Simulation summary

At the r²SCAN level, hexagonal RhB in #194 shows a reflectance dip wavelength of 580 nm and a R at the reflectance dip of 42 %.